{"formula": "In2PAs", "sg": "Pmn21", "case": "Se substituting for As, 1 in 8", "xc": "LDA", "remark": "doubtful: it includes the strain energy of another functional's geometry", "substitution energy [eV]": -0.13}
{"formula": "zinc-blende gallium arsenide", "sg": "F-43m, #216", "case": "lead on the gallium site (Pb_{Ga}), 1/16 substitution", "xc": "PBE", "remark": "doubtful: it includes the strain energy of another functional's geometry", "substitution energy [eV]": 1.66}
{"formula": "Zr2CN", "sg": "R-3m", "case": "Se substituting for N, 1 in 7", "xc": "SevenNet-0 (machine-learned potential)", "substitution energy [eV]": 2.70}
{"formula": "AsBrMo", "case": "selenium on the bromine site (Se_{Br}) in a sheet, 1/12 substitution", "xc": "PBEsol", "substitution energy [eV]": -0.06}
{"formula": "LiPd2Sn", "sg": "Fm-3m, #225", "case": "zinc on the lithium site (Zn_{Li}), 1/8 substitution", "xc": "PET-OMat-S (machine-learned potential)", "substitution energy [eV]": 0.54}
{"formula": "GeSi2Sn", "sg": "P3m1, #156", "case": "carbon on the germanium site (C_{Ge}) (next to 1 Si and 3 Sn), 1/8 substitution", "xc": "PET-MAD-S 1.6 (machine-learned potential)", "substitution energy [eV]": 1.39}
{"formula": "CGe2O2", "sg": "I-4m2, #119", "case": "nitrogen on the oxygen site (N_{O}), -0.5% biaxial strain in the (001) plane (indexed on the ordered cell), 1 in 10", "xc": "LDA", "remark": "doubtful: it includes the strain energy of another functional's geometry", "substitution energy [eV]": 4.03}
{"formula": "S5SeZn6", "sg": "P3m1, #156", "case": "aluminum on the zinc site (Al_{Zn}) (site 4 of 6), 1/18 substitution", "xc": "MACE-MPA-0+D3(BJ) (machine-learned potential)", "substitution energy [eV]": -0.30}
{"formula": "Ge3Si", "sg": "P3m1", "case": "Al substituting for Si (site 1 of 2), 1 in 8", "xc": "PBE", "substitution energy [eV]": 0.22}
{"formula": "Ga3AlP4", "sg": "P-4m2", "case": "Si substituting for P (next to 4 Ga), 1 in 16", "xc": "PET-OMat-S (machine-learned potential)", "substitution energy [eV]": 1.57}
{"formula": "MoS3TeW", "sg": "P3m1, #156", "case": "antimony on the tungsten site (Sb_{W}) (next to 3 S and 3 Te), 1/6 substitution", "xc": "vdW-DF-cx", "remark": "doubtful: it includes the strain energy of another functional's geometry", "substitution energy [eV]": 4.12}
{"formula": "In3MgPt2", "sg": "R3m, #160", "case": "copper on the platinum site (Cu_{Pt}) (next to 5 In and 3 Mg), 1/8 substitution", "xc": "SevenNet-0 (machine-learned potential)", "substitution energy [eV]": 1.43}
{"formula": "half-Heusler magnesium silver antimonide", "case": "sulfur on the antimony site (S_{Sb}), 1/8 substitution", "xc": "r2SCAN", "substitution energy [eV]": 0.25}
{"formula": "hexagonal lithium phosphide", "case": "cadmium on the lithium site (Cd_{Li}) (9-fold site), biaxial ε_∥ = +2% on (0001), doping level 1/54", "xc": "MACE-MPA-0 (machine-learned potential)", "substitution energy [eV]": 0.75}
{"formula": "chalcopyrite copper gallium diselenide", "case": "manganese on the copper site (Mn_{Cu}), biaxial ε_∥ = -1.6% on (001), doping level 1/8", "xc": "PBE", "remark": "doubtful: it includes the strain energy of another functional's geometry", "substitution energy [eV]": 0.75}
{"formula": "AgScSn", "sg": "P31m, #157", "case": "indium on the tin site (In_{Sn}) (next to 6 Ag and 3 Sc), 1/9 substitution", "xc": "r2SCAN", "substitution energy [eV]": 0.23}
{"formula": "Mg3ZnO4", "sg": "P2/m", "case": "Cu substituting for Zn, 1 in 4", "xc": "PBE", "substitution energy [eV]": 2.02}
{"formula": "Ga2SeTe", "sg": "P3m1, #156", "case": "bromine on the selenium site (Br_{Se}) (site 3 of 4), 1/12 substitution", "xc": "PBE+D3(BJ)", "substitution energy [eV]": 0.74}
{"formula": "MgO3Zn2", "sg": "I-4m2, #119", "case": "yttrium on the magnesium site (Y_{Mg}), biaxial ε_∥ = -2.4% on (001), doping level 1/5", "xc": "PET-MAD-S 1.6 (machine-learned potential)", "substitution energy [eV]": -0.98}
{"formula": "GeSi4", "sg": "R-3m", "case": "Sb substituting for Si (site 3 of 4), 1 in 32", "xc": "RPBE", "remark": "doubtful: it includes the strain energy of another functional's geometry", "substitution energy [eV]": 1.04}
{"formula": "AlFe2O4 spinel", "sg": "Fd-3m, #227", "case": "germanium on the aluminum site (Ge_{Al}), 1/4 substitution", "xc": "PBEsol", "substitution energy [eV]": 3.21}
{"formula": "C5Si4Sn", "sg": "R3m, #160", "case": "phosphorus on the silicon site (P_{Si}) (site 3 of 4), 1/16 substitution", "xc": "PBEsol", "remark": "doubtful", "substitution energy [eV]": 1.62}
{"formula": "In2SSe", "sg": "R3m, #160", "case": "chlorine on the selenium site (Cl_{Se}), 1/7 substitution", "xc": "MACE-MPA-0+D3(BJ) (machine-learned potential)", "substitution energy [eV]": -0.74}
{"formula": "SiC (silicon carbide)", "sg": "P3m1, #156", "case": "phosphorus on the carbon site (P_{C}) (site 4 of 5), 1/20 substitution", "xc": "PBE", "remark": "doubtful: it includes the strain energy of another functional's geometry", "substitution energy [eV]": 2.63}